We ran DFT-LDA on a neutral Se vacancy (VSe) in ordered MoSSe<sub>0.5</sub>Te<sub>0.5</sub> (space group #156) (24-atom simulation cell, with respect to the elemental phases) (remark: doubtful: it includes the strain energy of another functional's geometry) and found that its defect formation energy is 3.3 eV.